## fcc Ir, (001)-oriented surface, thickness t = 5.8 Å
PBE results
mean NN distance: 2.677 angstrom
film thickness (nucleus to nucleus): 3.696 angstrom
separation of the closest pair of atoms: 2.677 angstrom